{"compound": "hafnium zirconium niobium oxide HfZrNb2O8", "space_group": "I-42m", "method": "DFT-LDA", "remark": "doubtful: it includes the strain energy of another functional's geometry", "mixing enthalpy with respect to P-4m2 HfNbO4 and P-4m2 ZrNbO4 [meV/atom]": 0.038}